Calculated properties

[CCSD(T)//ωB97X-D3(BJ)] the gas-phase dissociative ionization e⁻ + VOBr2 → VOBr⁺ + Br + 2 e⁻ (remark: not checked against measurements; some of this molecule's thresholds have a large triples correction): thermochemical threshold energy at 0 K = 12.17 eV
[PBEsol on r²SCAN geometries] CNTi₂ (space group I4₁/amd), interstitial Mo (Moᵢ) diffusion, ordered phase of the alloy (remark: not checked against measurements): migration barrier (within the (001) plane) = 1.12 eV, migration barrier (in all three dimensions) = 1.24 eV, solution energy at the highest saddle (against bulk Mo) = 10.85 eV